Computed values

formula  space group  case  functional  remark  result
monoclinic Cu₂SiS₃  Cc, monoclinic  ε_biax = +3% in the (001) plane, all other strains zero  r2SCAN meta-GGA  -  harmonic mean of the directional hole effective masses 0.881 mₑ; strain energy per atom 19.23 meV/atom; ⟨σ_∥⟩ (tension positive) 5.455 GPa
tetragonal Ag₅ZrLu₄  P4/mmm, tetragonal  -  GGA-PBEsol  -  atomic volume 21.1 Å³/atom
trigonal Sr₃Ga₃Ge₂TaO₁₄  P321, trigonal  (0001)-plane biaxial strain: +2%  DD-r²SCANH  -  calculated lowest direct bandgap 6.922 eV
CsKNa2Mg4Bi4  I4mm  -  HSE06 hybrid DFT  -  electron effective mass 0.08 mₑ
trigonal Zn₂PbSe₂Te  P3m1, trigonal  -  DFT-LDA  doubtful: it includes the strain energy of another functional's geometry  heat of formation -0.36 eV/atom
orthorhombic ZrHf₅C₂P₂  Amm2, orthorhombic  ε_biax = +3% in the (100) plane, all other strains zero  vdW-DF-C09  -  mean density of states in a window of roughly ±0.2 eV centred on E_F 0.390 states/eV per atom
Al2SnN  P63/mmc  -  PET-MAD-S 1.6 (machine-learned potential)  doubtful: it relaxed to a cell whose proportions differ from the given one's by over 8%  compression modulus 102 GPa
hexagonal In₃PdIrTi₃  P6̄, hexagonal  -  r2SCAN meta-GGA  -  atomic volume 18.0 Å³/atom
tetragonal AgNbHfMg  P4mm, tetragonal  -  PET-MAD-S 1.6 (machine-learned potential)  -  elastic tensor component C44 52.10 GPa; Poisson's ratio ν_H in the Hill approximation 0.396; v_L (polycrystal) 3.713 km/s; v_t (polycrystal) 1.540 km/s; Debye temperature from elastic wave velocities 193.4 K
tetragonal MnPt₄Fe₅  P4/mmm, tetragonal  -  GGA-PBEsol  -  v_t (polycrystal) 2.672 km/s; Debye temperature from elastic wave velocities 375.7 K
monoclinic GeSi₄C₅  Cm, monoclinic  -  GGA-PBEsol  -  heat of formation -0.14 eV/atom
Co5Al6  Immm  +1.6% uniaxial strain along [100]  r2SCAN meta-GGA  -  longest Al bond length in the first coordination shell 2.907 angstrom; average Poisson strain -0.293 %
rhombohedral Co₉TaHf₂  R3̄m, rhombohedral  (0001)-plane biaxial strain: +0.75%  r2SCAN meta-GGA  -  a 4.714 angstrom; lattice constant c 23.11 angstrom; density 11.97 g/cm3; average distance from each atom to its closest neighbor 2.419 angstrom; minimum first-shell distance around Ta 2.722 angstrom; longest Ta bond length in the first coordination shell 3.165 angstrom
Mo2VSe2Te4  P3m1  -  PBEsol+DMFT  -  largest paramagnetic-state d-shell local moment at long times 0.726 μ_B; largest instantaneous d-shell magnetic moment 1.915 μ_B; mass enhancement m*/m 1.668
CoFe  C2/m  -  GGA-PBEsol  -  heat of formation 0.08 eV/atom
tetragonal Al₅P₂AsSb₂  I4̄m2, tetragonal  -  r2SCAN meta-GGA  doubtful  harmonic mean of the directional hole effective masses 0.296 mₑ
triclinic C₁₀H₂F₄O₂S  P1̄, triclinic  -  HSE06+D3(BJ)  -  calculated lowest direct bandgap 4.321 eV
monoclinic BaSb₃  P2₁/c, monoclinic  pressure: 6 GPa  PET-OMat-S (machine-learned potential)  -  atomic volume 29.9 Å³/atom
PdAgSn  P4/nmm  on the lattice of PdNiSn  GGA-PBEsol  -  average distance from each atom to its closest neighbor 2.559 angstrom; mean Ag-site bond distance (CN = 12) 2.734 angstrom
orthorhombic CuCo₂Ca₂  Immm, orthorhombic  collinear up-up-down state  HSE12s  doubtful: the run may have ended in a false, metastable or unconverged electronic or spin state  mean density of states in a window of roughly ±0.4 eV centred on E_F 0.436 states/eV per atom; spin polarization near the Fermi level 1.97 %; max. atomic spin moment m_s 1.970 μ_B; E − E(parallel-spin start) -188.8 meV per Co atom
orthorhombic CaCuRbS₂  Cmme, orthorhombic  -  AM05  -  atomic volume 29.2 Å³/atom
monoclinic C₆H₄Br₂O₂S  Pc, monoclinic  -  HSE06+BSE  -  binding energy E_b of the lowest-energy direct exciton 1.872 eV
orthorhombic V₃Ta₅N₈  Amm2, orthorhombic  -  r²SCAN+SOC  -  atomic volume 9.9 Å³/atom
tetragonal GaAlLi₂Se₄  I4̄, tetragonal  -  r2SCAN meta-GGA  -  electron effective mass 0.31 mₑ